Computed values

the gas-phase dissociative electron attachment e⁻ + SbMe2(tBu) → SbMe(tBu) + CH3⁻ was studied in B2GP-PLYP-D3(BJ)//ωB97X-D3(BJ) (remark: not checked against measurements), where its thermochemical threshold energy at 0 K equals 2.51 eV. interstitial hydrogen close to the interface of o-Hf0.5Zr0.5O2(100) with amorphous Al2O3 (5.4 Å deep in the amorphous Al2O3 measured from interface #2, number of bonds: 1 to O for charge +1 e, 2 to Al for charge -1 e) was studied in hybrid DFT (HSE06) (remark: one site in one model; a metastable level; its depth differs with its charge; this method missed its lab check; includes rebonding), where its vertical level above valence band of orthorhombic Hf0.5Zr0.5O2 (charge 0 to -1) equals 5.20 eV, its relaxation energy after the vertical transition (charge 0 to -1) equals 2.91 eV, its vertical level above valence band of orthorhombic Hf0.5Zr0.5O2 (charge -1 to 0) equals 0.10 eV, its relaxation energy after the vertical transition (charge -1 to 0) equals 2.18 eV and its mass-weighted displacement ΔQ between the charge states (0/-1) equals 9.5 amu^½ Å. Within DFT (r2SCAN), an O atom (bonded to 1 In and 3 Zn; 3.49 Å from the defect) at an O vacancy (charge 0; the missing O was bonded to 1 In and 3 Zn; nearest metals Zn at 1.8 Å, Zn at 1.9 Å, In at 2.2 Å, Zn at 2.8 Å and Zn at 3.4 Å) in amorphous oxide of In and Zn in the atomic ratio 1:3 (remark: such values missed their lab check; a learned potential made the glass) is found to have a quadrupole coupling C_Q of ¹⁷O of -2.70 MHz and a field-gradient asymmetry η of 0.58. Within rev-vdW-DF2, Ru(C2H4)F4 adsorbed on the Al/Ru-terminated RuAl(110) surface (remark: this method missed its lab check; some starts fell apart, so it may be short-lived) is found to have a formation energy (against Ru(s), CH4(g), HF(g) and H2(g)) of 0.37 eV. Cleavage along the (111) plane of Ga2O3 (space group #12) (isostructural with β-Ga2O3, a > c > b, 104° between a and c, split at a 1.16 Å gap between atomic planes, exposing oxygen on each side) was studied in DFT (r2SCAN) (remark: on a k-mesh that may miss the band edges), where its calculated band gap (at a rigid opening of 0.15 Å) equals 2.81 eV, its calculated band gap (at a rigid opening of 0.3 Å) equals 2.59 eV, its calculated band gap (at a rigid opening of 0.45 Å) equals 2.36 eV, its calculated band gap (at a rigid opening of 0.6 Å) equals 2.13 eV, its calculated band gap (at a rigid opening of 0.8 Å) equals 1.86 eV and its calculated band gap (at a rigid opening of 1.05 Å) equals 1.57 eV. An isolated 0.75 nm thick (101) slab of CuAl2 (space group #140) (12 atomic planes, both sides ending in Al 0.34 Å above the adjacent Cu plane as cut, ordered O overlayer adsorbed on the upper side at 4.3 atoms nm⁻², current in the [1-1-1] direction at 300 K) was studied in PBEsol on rescaled r²SCAN geometries (remark: not checked against measurements), where its ballistic conductance per width equals 4.60 G₀/nm, its ballistic conductance per cross-sectional area equals 0.475 ×10¹⁵ S/m², its ratio to the bulk's ballistic conductance per area equals 0.483, its ratio to the bulk's conductivity (at the same constant relaxation time) equals 0.318 and its ratio to the clean film's ballistic conductance (along the same crystal direction) equals 0.712. Within RPBE//r²SCAN+rVV10, the reaction Sc(PMe3)* + PMe3(g) → Sc(PMe3)2* at a top Sc atom (originally bonded to 6 F) on ScF3(100) (6-fold coordinated site) (surface area of 1.62 nm² per cell) (remark: not checked against measurements; a state may be metastable) is found to have a reaction energy of the ligand's uptake of 1.05 eV. A C atom (in C6H17N2Si; bonded to 3 H and N; C-N 1.50 Å; one of 3 alike) of reacted SiMe2(NMe2)2 (split into C6H17N2Si (on N and Si) and H (on N)) on pristine (0001) facet of β-phase Si3N4 (areal coverage of 0.67 per square nanometer) was studied in PBEsol ΔSCF on r²SCAN+rVV10 geometries (remark: its lab check passed, but had no case like this; the surface is metastable, as it has a lower form; other products may be lower), where its core-level C 1s binding energy (from the vacuum level of the adsorbate-free surface, calibrated to one measured line) equals 291.61 eV. An oxygen-site vacancy paired with a germanium-on-yttrium substitution in cubic Y2O3 (charge -2, spin 1/2, on the Y site with 6 O at a mean 2.28 Å, about C1 symmetry, nucleus: O with 4 Y at 2.27 to 2.36 Å, 3.7 Å from the atom with the most spin) was studied in hybrid DFT (HSE06), where its net p spin on the atom (in its PAW sphere) equals 0.011 electrons. the reaction CH3CNCH(CH2)CH2* → CH2CH(CH2)N* + CH3C* on Al-terminated NiAl(100) was studied in rev-vdW-DF2, where its N-C distance in the transition state (breaking bond) equals 2.24 Å, its magnitude of the transition state's imaginary frequency (rigid slab) equals 245 cm-1, its net Bader charge on the adsorbate in the transition state equals -3.77 e and its zero-point correction to the forward barrier equals -0.09 eV. Within DFT (r2SCAN), a hydrogen interstitial defect paired with a zirconium-on-aluminum substitution in AlN (charge 0, Cs symmetry, local vibrational mode: the 2nd highest of 3) is found to have a share of the mode's kinetic energy (on the defect's H) of 0.96 and an angle of the motion from the c axis (for the defect's H) of 89 degrees. Within ωB97M-V/C-PCM//B3LYP-D4, the Si–H bond-breaking reaction of Si(SiH3)3–H, a cluster model for Si, with F⁻(aq) (2 extra explicit H2O, [etchant] = 1 M, associative pathway) (remark: this method missed its lab check; the change with temperature is unreliable) is found to have a log10 of the Eyring rate per bond in s⁻¹ (80 °C, 1 mol/L of etchant) of -4.6. Within r²SCAN+rVV10, initially bare Nb(110), after adsorbing 19.6 H per nm² (0.92 nm² cell) is found to have a number of broken back bonds in the cell of 0. a single Mo adatom on clean IrO2(110) (adsorbed without reacting with the surface) was studied in r²SCAN+rVV10 (remark: this method missed its lab check; may include a change of the surface itself; rests on an intact structure that is metastable against reacting with the surface; the thin slab distorts), where its binding energy against the free atom (positive if bound) equals 5.07 eV. The recoil ejection of O from the surface of fluorinated monoclinic HfO2(001) with 7.6 bridging F per nm² (kick 50° from the outward normal at a random open azimuth to the O atom with 2 O-Hf bonds to the surface, 0.21 Å below the highest atom, 1.06 nm² cell at 0 K) was studied in RPBE on r²SCAN geometries (remark: not checked against measurements), where its frozen-atom removal energy (to take neutral O far away with every atom frozen) equals 9.17 eV. Within optB88-vdW//rev-vdW-DF2, the dissociation step *RhCl(PF3)2 → *RhCl(PF3) + *PF3 on Al/Rh(111) with 11.4 Al atoms per nm² already on the surface (in-plane cell area 1.57 nm²) (remark: the same calculation in rev-vdW-DF2 missed its lab check on clean surfaces' barriers; the surface itself rearranges; the layer rearranges into a lower form than its reference; an adsorbed state may be short-lived; it may split as it lands; counts from the reactant's rearranged layer; the top may be too high, as its layer is in a higher form than the reactant's; the search may have missed a lower arrangement of the layer) is found to have an activation barrier from the adsorbed reactant of 1.12 eV. Within optB88-vdW on rev-vdW-DF2 geometries, an ordered monolayer of the phosphonic acid C2H7O3P (R-PO(OH)2 → RPO3H* + ½ H2, R = ethyl) on pristine Ir(111) (remark: this kind of calculation missed its lab check) is found to have a packing density with the lowest energy per molecule (out of 3.93, 4.49 and 5.24) of 3.93 molecules/nm². the dissociation equilibrium [Sn(C2H8NO)(OH)(H2O)2]²⁺ ⇄ H⁺ + [Sn(C2H7NO)(OH)(H2O)]⁺ + H2O in aqueous medium (ligand, in any protonation state: ethanolamine) was studied in r²SCAN-D4/SMD//B3LYP-D4 with 12 explicit outer waters (remark: the same calculation in ωB97M-V/SMD missed its lab check; the method's mean absolute error on like measurements is 2.6 log units), where its pKa at 25 °C equals 4.4. Within RPBE, SrF2 (space group #225) (fluorite structure, (111)[11-2] shear, other stress components relaxed) (remark: past the first instability in r2SCAN) is found to have a true shear stress (at 24.5% shear strain) of 5.57 GPa, a true shear stress (at 25.4% shear strain) of 5.50 GPa, a true shear stress (at 26.2% shear strain) of 5.33 GPa and a true shear stress (at 28% shear strain) of 4.75 GPa. Within HSE06 ΔSCF, an O atom (bonded to 2 Si at 1.62 Å with an angle of 123°; 4.8 Å from the defect's centre; 5.7 Å into the amorphous SiO2 from the interface) at an O vacancy (charge 0; 3.2 Å into the amorphous SiO2 from the interface) in a stack of a-SiO2-coated a-InGaZnO4 (remark: atoms' shifts narrowly missed their lab check; one small model of the interface; includes this model's interface dipole) is found to have a core-level O 1s binding-energy shift (relative to the mean line inside the amorphous InGaZnO4 without the defect) of 1.50 eV. the protolytic ligand substitution of NbI5(g) with (CH3)2NNH2(g) that produces Nb(CH3N(CH3)NH)I4(g) and releases HI(g) was studied in ωB97M-V//ωB97X-D3(BJ), where its Eckart tunneling factor at the highest transition state (100 °C) equals 1, its Eckart tunneling factor at the highest transition state (200 °C) equals 1, its Eckart tunneling factor at the highest transition state (300 °C) equals 1 and its Eckart tunneling factor at the highest transition state (400 °C) equals 1. Within DD-r²SCAN, an iron interstitial defect in α-Al2O3 (space group #167) (N↑ − N↓ equivalent to 2 μB at q = +4 and 1 μB at q = +3) (remark: an unsure charge correction; such values missed their lab check) is found to have a relaxation energy (charge +4, from the geometry of charge +3) of 1.06 eV, a Huang Rhys factor (charge +4, from the geometry of charge +3) of 13, an effective phonon energy (charge +4, along the +4/+3 configuration coordinate) of 74 meV, a relaxation energy (charge +3, from the geometry of charge +4) of 1.09 eV, a Huang Rhys factor (charge +3, from the geometry of charge +4) of 13 and an effective phonon energy (charge +3, along the +4/+3 configuration coordinate) of 75 meV. The reaction O-H* + O-Ti(NEt2)3* → (O)2Ti(NEt2)2* + HNEt2 (later ligand exchange; following O-H* + Ti(NEt2)4 → O-Ti(NEt2)3* + HNEt2; the grafted Ti is bonded to one O of the surface) on anatase TiO2(001) surface hydroxylated with 4.7 singly coordinated (terminal) OH per nm² (A = 1.28 nm² per surface cell) was studied in rev-vdW-DF2//r²SCAN+rVV10 (remark: not checked against measurements; may be largely strain), where its reaction energy (to the separated products) equals -0.05 eV, its reaction energy (to the adsorbed products, before desorption) equals -0.21 eV and its desorption energy of the gaseous product equals 0.16 eV. Ge (Fd-3m) with O on 1.56% of the Ge sites (6.8×10²⁰ cm⁻³) (periodic array of neutral dopants, at the undoped r2SCAN lattice, site symmetry mm2, no spin-orbit coupling, conduction band edge taken at L) was studied in LAK on r²SCAN geometries (remark: not checked against measurements; another form is close in energy, and other methods may prefer it), where its shift on doping of the fourth-lowest level into which the valence band edge splits equals 0.492 eV and its spectral weight of the fourth-lowest level into which the valence band edge splits equals 16 %.